Computed values

## TaVMo [Imma], +1.2% [010]/[001] shear strain
HSE06 hybrid DFT results
calculated bandgap: 0.0 eV